First-principles data

Within PET-OMAD-S (machine-learned potential), ZrPdSi (F-43m) is found to have a formation energy from the elements of -0.8 eV/atom.
Within GGA-PBEsol, CuIr (P-3m1) is found to have a formation energy from the elements of 0.1 eV/atom.
Li2PtCl6 (Fm-3m) was studied in SCAN (remark: doubtful: it includes the strain energy of another functional's geometry), where its formation energy from the elements equals -1.1 eV/atom.
TiRhAl2 (P4/mmm) was studied in GGA-PBEsol, where its formation energy from the elements equals -0.6 eV/atom.
NaZnGe (P4/nmm) was studied in GGA-PBEsol, where its formation energy from the elements equals -0.1 eV/atom.
TaSiC2 (P3m1) was studied in PET-OMAD-S (machine-learned potential), where its formation energy from the elements equals 0.1 eV/atom.
Within PET-OMAD-S (machine-learned potential), B2 TaMo is found to have a formation energy from the elements of -0.2 eV/atom.
CuAl3 (I4/mmm) was studied in MACE-MPA-0 (machine-learned potential), where its formation energy from the elements equals 0.0 eV/atom.
Within PET-MAD-S 1.6 (machine-learned potential), Hf2TiZrN4 (I-4m2) is found to have a formation energy from the elements of -1.9 eV/atom.
Within GGA-PBEsol, AgCuIn2 (Pmm2) is found to have a formation energy from the elements of 0.1 eV/atom.
Within PET-MAD-S 1.6 (machine-learned potential), TaBe2 (Fd-3m) is found to have a formation energy from the elements of -0.2 eV/atom.
Within GGA-PBEsol, RuIrCuAl (P4mm) is found to have a formation energy from the elements of -0.2 eV/atom.